Computed values

At the PBEsol + Boltzmann transport with a constant mean free path level, Zr5Te4 [I4/m] (DFT-r2SCAN optimised crystal structure) (remark: the same calculation in r2SCAN missed its lab check; a component's sign depends on the scattering that is assumed) shows an ordinary weak-field Hall coefficient at 295 K (negative if electron-like) (field along a) of 0.528 ×10⁻¹⁰ m³/C, an ordinary weak-field Hall coefficient at 295 K (negative if electron-like) (field along c) of 5.45 ×10⁻¹⁰ m³/C and an ordinary weak-field Hall coefficient at 295 K (negative if electron-like) (averaged over directions) of 2.17 ×10⁻¹⁰ m³/C.
According to HSE06 + Boltzmann transport with a constant mean free path, Zr2Sb [I4/mmm] (DFT-r2SCAN optimised crystal structure) (remark: the same calculation in r2SCAN missed its lab check; so anisotropic that a polycrystal's value can lie far from the mean) has an ordinary weak-field Hall coefficient at 295 K (negative if electron-like) (field along a) of 4.76 ×10⁻¹⁰ m³/C, an ordinary weak-field Hall coefficient at 295 K (negative if electron-like) (field along c) of 1.23 ×10⁻¹⁰ m³/C and an ordinary weak-field Hall coefficient at 295 K (negative if electron-like) (averaged over directions) of 3.58 ×10⁻¹⁰ m³/C.
At the HSE06 + Boltzmann transport with a constant relaxation time level, LuCoGa5 [P4/mmm] (DFT-r2SCAN optimised crystal structure) (remark: the same calculation in r2SCAN missed its lab check on Hall coefficients for a constant mean free path; the mean Hall coefficient's sign depends on the scattering that is assumed) shows an ordinary weak-field Hall coefficient at 295 K (negative if electron-like) (field along a) of 1.21 ×10⁻¹⁰ m³/C, an ordinary weak-field Hall coefficient at 295 K (negative if electron-like) (field along c) of -2.78 ×10⁻¹⁰ m³/C and an ordinary weak-field Hall coefficient at 295 K (negative if electron-like) (averaged over directions) of -0.123 ×10⁻¹⁰ m³/C.
At the HSE06 + Boltzmann transport with a constant mean free path level, BaPt [P63/mmc] (DFT-r2SCAN optimised crystal structure) (remark: the same calculation in r2SCAN missed its lab check; a component's sign depends on the scattering that is assumed) shows an ordinary weak-field Hall coefficient at 295 K (negative if electron-like) (field along a) of -13.0 ×10⁻¹⁰ m³/C, an ordinary weak-field Hall coefficient at 295 K (negative if electron-like) (field along c) of 9.92 ×10⁻¹⁰ m³/C and an ordinary weak-field Hall coefficient at 295 K (negative if electron-like) (averaged over directions) of -5.38 ×10⁻¹⁰ m³/C.
According to LAK + Boltzmann transport with a constant mean free path, ThCr2Si2-type SrCo2Si2 [I4/mmm] (r2SCAN structure) (remark: the same calculation in r2SCAN missed its lab check; the mean Hall coefficient's sign depends on the scattering that is assumed) has an ordinary weak-field Hall coefficient at 295 K (negative if electron-like) (field along a) of 3.68 ×10⁻¹⁰ m³/C, an ordinary weak-field Hall coefficient at 295 K (negative if electron-like) (field along c) of -4.86 ×10⁻¹⁰ m³/C and an ordinary weak-field Hall coefficient at 295 K (negative if electron-like) (averaged over directions) of 0.835 ×10⁻¹⁰ m³/C.
At the HSE06 + Boltzmann transport with a constant relaxation time level, Ru5Si3 [Pbam] (r2SCAN-relaxed structure, c < a < b) (remark: the same calculation in r2SCAN missed its lab check on Hall coefficients for a constant mean free path; the mean Hall coefficient's sign depends on the scattering that is assumed; so anisotropic that a polycrystal's value can lie far from the mean) shows an ordinary weak-field Hall coefficient at 295 K (negative if electron-like) (field along a) of 0.859 ×10⁻¹⁰ m³/C, an ordinary weak-field Hall coefficient at 295 K (negative if electron-like) (field along b) of 0.882 ×10⁻¹⁰ m³/C, an ordinary weak-field Hall coefficient at 295 K (negative if electron-like) (field along c) of -4.73 ×10⁻¹⁰ m³/C and an ordinary weak-field Hall coefficient at 295 K (negative if electron-like) (averaged over directions) of -0.997 ×10⁻¹⁰ m³/C.
According to PBEsol + Boltzmann transport with a constant mean free path, NiBi3 [Pnma] (r2SCAN structure, axes b < a < c) (remark: the same calculation in r2SCAN missed its lab check; without dispersion, so weakly bound layers or chains may lie too far apart; a component's sign depends on the scattering that is assumed; so anisotropic that a polycrystal's value can lie far from the mean) has an ordinary weak-field Hall coefficient at 295 K (negative if electron-like) (field along a) of 3.52 ×10⁻¹⁰ m³/C, an ordinary weak-field Hall coefficient at 295 K (negative if electron-like) (field along b) of 2.76 ×10⁻¹⁰ m³/C, an ordinary weak-field Hall coefficient at 295 K (negative if electron-like) (field along c) of 4.35 ×10⁻¹⁰ m³/C and an ordinary weak-field Hall coefficient at 295 K (negative if electron-like) (averaged over directions) of 3.54 ×10⁻¹⁰ m³/C.
According to r2SCAN + spin-orbit coupling + Boltzmann transport with a constant relaxation time, NbRuB [Pmma] (r²SCAN geometry, b < c < a setting) (remark: the same calculation in r2SCAN missed its lab check on Hall coefficients for a constant mean free path; a component's sign depends on the scattering that is assumed; so anisotropic that a polycrystal's value can lie far from the mean) has an ordinary weak-field Hall coefficient at 295 K (negative if electron-like) (field along a) of 1.15 ×10⁻¹⁰ m³/C, an ordinary weak-field Hall coefficient at 295 K (negative if electron-like) (field along b) of -10.5 ×10⁻¹⁰ m³/C, an ordinary weak-field Hall coefficient at 295 K (negative if electron-like) (field along c) of -2.73 ×10⁻¹⁰ m³/C and an ordinary weak-field Hall coefficient at 295 K (negative if electron-like) (averaged over directions) of -4.04 ×10⁻¹⁰ m³/C.
At the PBEsol + Boltzmann transport with a constant relaxation time level, SrPt2Cd4 [P42/mnm] (DFT-r2SCAN optimised crystal structure) (remark: the same calculation in r2SCAN missed its lab check on Hall coefficients for a constant mean free path; a component's sign depends on the scattering that is assumed) shows an ordinary weak-field Hall coefficient at 295 K (negative if electron-like) (field along a) of 1.11 ×10⁻¹⁰ m³/C, an ordinary weak-field Hall coefficient at 295 K (negative if electron-like) (field along c) of 1.95 ×10⁻¹⁰ m³/C and an ordinary weak-field Hall coefficient at 295 K (negative if electron-like) (averaged over directions) of 1.39 ×10⁻¹⁰ m³/C.
According to HSE06 + Boltzmann transport with a constant relaxation time, LuAgSn [P63mc] (DFT-r2SCAN optimised crystal structure) (remark: the same calculation in r2SCAN missed its lab check on Hall coefficients for a constant mean free path; the mean Hall coefficient's sign depends on the scattering that is assumed; so anisotropic that a polycrystal's value can lie far from the mean) has an ordinary weak-field Hall coefficient at 295 K (negative if electron-like) (field along a) of 18.2 ×10⁻¹⁰ m³/C, an ordinary weak-field Hall coefficient at 295 K (negative if electron-like) (field along c) of 29.1 ×10⁻¹⁰ m³/C and an ordinary weak-field Hall coefficient at 295 K (negative if electron-like) (averaged over directions) of 21.9 ×10⁻¹⁰ m³/C.
At the r2SCAN + Boltzmann transport with a constant relaxation time level, Heusler ScNi2In (DFT-r2SCAN optimised crystal structure) (remark: this method missed its lab check on Hall coefficients for a constant mean free path) shows an ordinary weak-field Hall coefficient at 295 K (negative if electron-like) of 0.608 ×10⁻¹⁰ m³/C.
At the PBEsol + Boltzmann transport with electron-phonon scattering level, HgCd2 [I4/mmm] (remark: the same calculation in r2SCAN missed its lab check on Hall coefficients for a constant mean free path; the functionals disagree on the Hall coefficient's sign) shows an ordinary weak-field Hall coefficient at 295 K (negative if electron-like) (field along a) of 0.268 ×10⁻¹⁰ m³/C, an ordinary weak-field Hall coefficient at 295 K (negative if electron-like) (field along c) of -0.301 ×10⁻¹⁰ m³/C, an ordinary weak-field Hall coefficient at 295 K (negative if electron-like) (averaged over directions) of 0.078 ×10⁻¹⁰ m³/C and a phonon-limited Hall mobility at 295 K (from the means over directions) of 0.70 cm²/(V s).
At the r2SCAN + Boltzmann transport with a constant mean free path level, SrPdGa3 [Cmcm] (r2SCAN-relaxed structure, c < a < b) (remark: this method missed its lab check; a component's sign depends on the scattering that is assumed) shows an ordinary weak-field Hall coefficient at 295 K (negative if electron-like) (field along a) of -0.066 ×10⁻¹⁰ m³/C, an ordinary weak-field Hall coefficient at 295 K (negative if electron-like) (field along b) of 0.161 ×10⁻¹⁰ m³/C, an ordinary weak-field Hall coefficient at 295 K (negative if electron-like) (field along c) of -5.37 ×10⁻¹⁰ m³/C and an ordinary weak-field Hall coefficient at 295 K (negative if electron-like) (averaged over directions) of -1.76 ×10⁻¹⁰ m³/C.
According to LAK + Boltzmann transport with a constant relaxation time, tetragonal Mo2B [I4/mcm] (r2SCAN structure) (remark: the same calculation in r2SCAN missed its lab check on Hall coefficients for a constant mean free path; the lattice has imaginary phonons at 295 K in one or more functionals) has an ordinary weak-field Hall coefficient at 295 K (negative if electron-like) (field along a) of -2.75 ×10⁻¹⁰ m³/C, an ordinary weak-field Hall coefficient at 295 K (negative if electron-like) (field along c) of -1.91 ×10⁻¹⁰ m³/C and an ordinary weak-field Hall coefficient at 295 K (negative if electron-like) (averaged over directions) of -2.47 ×10⁻¹⁰ m³/C.
According to r2SCAN + spin-orbit coupling + Boltzmann transport with a constant relaxation time, MoAl4 [Cm] (r2SCAN-relaxed structure, c < a < b) (remark: the same calculation in r2SCAN missed its lab check on Hall coefficients for a constant mean free path; the mean Hall coefficient's sign depends on the scattering that is assumed; so anisotropic that a polycrystal's value can lie far from the mean) has an ordinary weak-field Hall coefficient at 295 K (negative if electron-like) (averaged over directions) of -3.10 ×10⁻¹⁰ m³/C.
At the HSE06 + Boltzmann transport with a constant mean free path level, Li2La2Si3 [Cmcm] (r2SCAN structure, axes a < c < b) (remark: the same calculation in r2SCAN missed its lab check; the mean Hall coefficient's sign depends on the scattering that is assumed; so anisotropic that a polycrystal's value can lie far from the mean) shows an ordinary weak-field Hall coefficient at 295 K (negative if electron-like) (field along a) of -56.9 ×10⁻¹⁰ m³/C, an ordinary weak-field Hall coefficient at 295 K (negative if electron-like) (field along b) of 4.46 ×10⁻¹⁰ m³/C, an ordinary weak-field Hall coefficient at 295 K (negative if electron-like) (field along c) of -6.46 ×10⁻¹⁰ m³/C and an ordinary weak-field Hall coefficient at 295 K (negative if electron-like) (averaged over directions) of -19.6 ×10⁻¹⁰ m³/C.
At the HSE06 + Boltzmann transport with a constant relaxation time level, Mg4Ir7As6 [Im-3m] (DFT-r2SCAN optimised crystal structure) (remark: the same calculation in r2SCAN missed its lab check on Hall coefficients for a constant mean free path) shows an ordinary weak-field Hall coefficient at 295 K (negative if electron-like) of 8.59 ×10⁻¹⁰ m³/C.
At the r2SCAN + spin-orbit coupling + Boltzmann transport with a constant relaxation time level, Ta3Ni2Si [Fd-3m] (DFT-r2SCAN optimised crystal structure) (remark: the same calculation in r2SCAN missed its lab check on Hall coefficients for a constant mean free path; the mean Hall coefficient's sign depends on the scattering that is assumed) shows an ordinary weak-field Hall coefficient at 295 K (negative if electron-like) of 7.95 ×10⁻¹⁰ m³/C.
According to PBEsol + Boltzmann transport with a constant mean free path, Zr5Sn3N [P63/mcm] (DFT-r2SCAN optimised crystal structure) (remark: the same calculation in r2SCAN missed its lab check) has an ordinary weak-field Hall coefficient at 295 K (negative if electron-like) (field along a) of 5.33 ×10⁻¹⁰ m³/C, an ordinary weak-field Hall coefficient at 295 K (negative if electron-like) (field along c) of 5.63 ×10⁻¹⁰ m³/C and an ordinary weak-field Hall coefficient at 295 K (negative if electron-like) (averaged over directions) of 5.43 ×10⁻¹⁰ m³/C.
At the r2SCAN + Boltzmann transport with a constant mean free path level, Mo3NiB3 [Cmcm] (r2SCAN-optimized geometry with lattice parameters a < b < c) (remark: this method missed its lab check) shows an ordinary weak-field Hall coefficient at 295 K (negative if electron-like) (field along a) of -2.80 ×10⁻¹⁰ m³/C, an ordinary weak-field Hall coefficient at 295 K (negative if electron-like) (field along b) of -0.800 ×10⁻¹⁰ m³/C, an ordinary weak-field Hall coefficient at 295 K (negative if electron-like) (field along c) of -3.48 ×10⁻¹⁰ m³/C and an ordinary weak-field Hall coefficient at 295 K (negative if electron-like) (averaged over directions) of -2.36 ×10⁻¹⁰ m³/C.
According to r2SCAN + Boltzmann transport with a constant relaxation time, LaNiP [P63/mmc] (DFT-r2SCAN optimised crystal structure) (remark: this method missed its lab check on Hall coefficients for a constant mean free path; so anisotropic that a polycrystal's value can lie far from the mean) has an ordinary weak-field Hall coefficient at 295 K (negative if electron-like) (field along a) of 7.68 ×10⁻¹⁰ m³/C, an ordinary weak-field Hall coefficient at 295 K (negative if electron-like) (field along c) of 9.74 ×10⁻¹⁰ m³/C and an ordinary weak-field Hall coefficient at 295 K (negative if electron-like) (averaged over directions) of 8.37 ×10⁻¹⁰ m³/C.
At the PBEsol + Boltzmann transport with a constant relaxation time level, LaPdSn2 [Cmcm] (r2SCAN-relaxed structure, a < c < b) (remark: the same calculation in r2SCAN missed its lab check on Hall coefficients for a constant mean free path; a component's sign depends on the scattering that is assumed; so anisotropic that a polycrystal's value can lie far from the mean) shows an ordinary weak-field Hall coefficient at 295 K (negative if electron-like) (field along a) of 7.61 ×10⁻¹⁰ m³/C, an ordinary weak-field Hall coefficient at 295 K (negative if electron-like) (field along b) of 1.30 ×10⁻¹⁰ m³/C, an ordinary weak-field Hall coefficient at 295 K (negative if electron-like) (field along c) of 1.92 ×10⁻¹⁰ m³/C and an ordinary weak-field Hall coefficient at 295 K (negative if electron-like) (averaged over directions) of 3.61 ×10⁻¹⁰ m³/C.
According to r2SCAN + spin-orbit coupling + Boltzmann transport with a constant mean free path, T2-phase Ta5GeB2 (DFT-r2SCAN optimised crystal structure) (remark: the same calculation in r2SCAN missed its lab check) has an ordinary weak-field Hall coefficient at 295 K (negative if electron-like) (field along a) of 5.55 ×10⁻¹⁰ m³/C, an ordinary weak-field Hall coefficient at 295 K (negative if electron-like) (field along c) of 3.88 ×10⁻¹⁰ m³/C and an ordinary weak-field Hall coefficient at 295 K (negative if electron-like) (averaged over directions) of 4.99 ×10⁻¹⁰ m³/C.
According to r2SCAN + spin-orbit coupling + Boltzmann transport with a constant mean free path, TiNiGe [Pnma] (at the r2SCAN equilibrium geometry, lattice constants ordered b < a < c) (remark: the same calculation in r2SCAN missed its lab check; so anisotropic that a polycrystal's value can lie far from the mean) has an ordinary weak-field Hall coefficient at 295 K (negative if electron-like) (field along a) of -153 ×10⁻¹⁰ m³/C, an ordinary weak-field Hall coefficient at 295 K (negative if electron-like) (field along b) of 56.5 ×10⁻¹⁰ m³/C, an ordinary weak-field Hall coefficient at 295 K (negative if electron-like) (field along c) of 70.1 ×10⁻¹⁰ m³/C and an ordinary weak-field Hall coefficient at 295 K (negative if electron-like) (averaged over directions) of -8.80 ×10⁻¹⁰ m³/C.
According to r2SCAN + Boltzmann transport with a constant relaxation time, PtAg3 [Pm-3m] (r2SCAN structure) (remark: this method missed its lab check on Hall coefficients for a constant mean free path) has an ordinary weak-field Hall coefficient at 295 K (negative if electron-like) of -1.07 ×10⁻¹⁰ m³/C.
At the r2SCAN + Boltzmann transport with a constant relaxation time level, B2 LuZn (DFT-r2SCAN optimised crystal structure) (remark: this method missed its lab check on Hall coefficients for a constant mean free path; the mean Hall coefficient's sign depends on the scattering that is assumed) shows an ordinary weak-field Hall coefficient at 295 K (negative if electron-like) of 0.989 ×10⁻¹⁰ m³/C.
At the r2SCAN + spin-orbit coupling + Boltzmann transport with a constant mean free path level, Heusler ScNi2Ga (DFT-r2SCAN optimised crystal structure) (remark: the same calculation in r2SCAN missed its lab check) shows an ordinary weak-field Hall coefficient at 295 K (negative if electron-like) of 1.11 ×10⁻¹⁰ m³/C.
According to PBEsol + Boltzmann transport with a constant mean free path, SrAu3Ge [P4/nmm] (DFT-r2SCAN optimised crystal structure) (remark: the same calculation in r2SCAN missed its lab check) has an ordinary weak-field Hall coefficient at 295 K (negative if electron-like) (field along a) of -3.40 ×10⁻¹⁰ m³/C, an ordinary weak-field Hall coefficient at 295 K (negative if electron-like) (field along c) of -2.06 ×10⁻¹⁰ m³/C and an ordinary weak-field Hall coefficient at 295 K (negative if electron-like) (averaged over directions) of -2.95 ×10⁻¹⁰ m³/C.
According to r2SCAN + Boltzmann transport with a constant mean free path, r-TiAl2 (DFT-r2SCAN optimised crystal structure) (remark: this method missed its lab check; the bands' parts of the mean Hall coefficient nearly cancel, so unequal scattering could change even its sign; so anisotropic that a polycrystal's value can lie far from the mean) has an ordinary weak-field Hall coefficient at 295 K (negative if electron-like) (field along a) of -1.14 ×10⁻¹⁰ m³/C, an ordinary weak-field Hall coefficient at 295 K (negative if electron-like) (field along c) of -2.32 ×10⁻¹⁰ m³/C and an ordinary weak-field Hall coefficient at 295 K (negative if electron-like) (averaged over directions) of -1.53 ×10⁻¹⁰ m³/C.
At the PBEsol + Boltzmann transport with a constant mean free path level, Y3Cu4Sn4 [Immm] (r2SCAN-optimized geometry with lattice parameters a < b < c) (remark: the same calculation in r2SCAN missed its lab check; so anisotropic that a polycrystal's value can lie far from the mean) shows an ordinary weak-field Hall coefficient at 295 K (negative if electron-like) (field along a) of 6.69 ×10⁻¹⁰ m³/C, an ordinary weak-field Hall coefficient at 295 K (negative if electron-like) (field along b) of 7.34 ×10⁻¹⁰ m³/C, an ordinary weak-field Hall coefficient at 295 K (negative if electron-like) (field along c) of 14.0 ×10⁻¹⁰ m³/C and an ordinary weak-field Hall coefficient at 295 K (negative if electron-like) (averaged over directions) of 9.33 ×10⁻¹⁰ m³/C.
At the LAK + Boltzmann transport with a constant mean free path level, B2 ScRh [Pm-3m] (r2SCAN structure) (remark: the same calculation in r2SCAN missed its lab check) shows an ordinary weak-field Hall coefficient at 295 K (negative if electron-like) of 1.86 ×10⁻¹⁰ m³/C.
According to PBEsol + Boltzmann transport with electron-phonon scattering, LiIr3 [Imm2] (a < c < b) (remark: the same calculation in r2SCAN missed its lab check on Hall coefficients for a constant mean free path) has an ordinary weak-field Hall coefficient at 295 K (negative if electron-like) (field along a) of 2.64 ×10⁻¹⁰ m³/C, an ordinary weak-field Hall coefficient at 295 K (negative if electron-like) (field along b) of 1.19 ×10⁻¹⁰ m³/C, an ordinary weak-field Hall coefficient at 295 K (negative if electron-like) (field along c) of 2.77 ×10⁻¹⁰ m³/C, an ordinary weak-field Hall coefficient at 295 K (negative if electron-like) (averaged over directions) of 2.20 ×10⁻¹⁰ m³/C and a phonon-limited Hall mobility at 295 K (from the means over directions) of 15 cm²/(V s).